Computed values

orthorhombic-phase (100) Hf0.5Zr0.5O2 on top of a-SiO2, Zr atom (bonded to 1 H at 2.02 Å and 6 O at 2.15 to 2.33 Å; bonded to the added H; 1.5 Å into the orthorhombic Hf0.5Zr0.5O2 from the interface) at an O vacancy with added H (charge 0; spin moment 1 μB; 0.7 Å into the orthorhombic Hf0.5Zr0.5O2 from the interface) in a stack | PBEsol ΔSCF on HSE06 geometries (remark: atoms' shifts narrowly missed their lab check; one small model of the interface; the alloy is an ordered stand-in; the mean of any spin-split line) | defect-induced shift in the Zr 3d binding energy of the same atom -1.04 eV
amorphous ZrO2 on amorphous Al2O3, Zr atom (bonded to 6 O at 1.94 to 2.37 Å; 2.1 Å from the defect's centre; 0.4 Å into the amorphous ZrO2 from the interface) at an O vacancy (charge +2; 0.5 Å into the amorphous Al2O3 from the interface) in a stack | HSE06 ΔSCF (remark: atoms' shifts narrowly missed their lab check; one small model of the interface; includes a wider rearrangement of the stack; not converged with the cell's size) | zirconium 3d binding energy minus its average over the interior of the amorphous ZrO2 lacking the defect 0.83 eV